DFT results

formula & space group & case & theory & mean electron mass [electron masses] \\
\hline
SbPN$_{2}$Cl$_{4}$ & Cm & - & PBE+D3(BJ) & 1.31 \\
SnSi$_{2}$O$_{6}$ & C222 & - & PBE & 0.63 \\
CdHgZn$_{2}$S$_{4}$ (cadmium mercury zinc sulfide) & Cm & (100) biaxial strain, ε = -3% & AM05 & 0.12 \\
RbLiTaNbO6 & R3m & - & PW91 & 0.76 \\
bismuth(III) oxide & Fd$\bar{3}$m & - & LDA & 0.53 \\
MgZn$_{4}$S$_{4}$Se & R3m & - & PBEsol & 0.17 \\
GeBiInTe$_{4}$ & - & free-standing 2D crystal, in-plane strain: -1%, biaxial & LDA & 0.23 \\
MoSSe & - & free-standing 2D crystal, in-plane strain: +3%, biaxial & GFN1-xTB (tight binding) & 0.55 \\